DFT results

orthorhombic MgZn2Se2Te (space group Imm2), (100) surface plane, 8.3 Å film by DFT-PBEsol => ionization energy 5.73 eV
KScSe2 (space group R-3m), (11-20) surface, 7.9 Å film by r2SCAN+rVV10 => ionization energy 4.86 eV
monoclinic ordered Ga0.5Al0.5P (space group C2/m), (100) surface plane, 6.4 Å film by r2SCAN+D4 => ionization energy 5.81 eV
ZnGaNO (space group Pmc21), (010) surface, 16.7 Å film by HLE17 => ionization energy 6.65 eV
ScInS2, (11-20) film, about 7 Å thick (on the ordered crystal's own axes), with Te for the outermost S by DFT-PBEsol => ionization energy 4.73 eV
tetragonal Rb2PdH4 (space group P4_2/mnm), (100) surface plane, 8.7 Å film by BEEF-vdW => ionization energy 4.56 eV
LaSeO3F (space group P21/m), (001) surface, 20.1 Å film by HISS => ionization energy 6.52 eV
KHgSe (space group C2/m), (001) surface, 21.7 Å film by DFT-PBEsol => ionization energy 3.27 eV
In6HgTe4 (space group P-1), (110) surface, 8.1 Å film by r2SCAN+SOC => ionization energy 4.69 eV
orthorhombic ordered AgTe0.5S0.5 (space group Cmc2_1), (110) surface plane, 12.2 Å film by DFT-r2SCAN => ionization energy 4.32 eV
triclinic InSb3S2Te4 (space group P1), 2D form, 1 layer by HSE06+D3(BJ) => ionization energy 5.80 eV
rhombohedral KO3Br (space group R3m), (11-20) surface plane, 11.9 Å film by MS2 => ionization energy 6.69 eV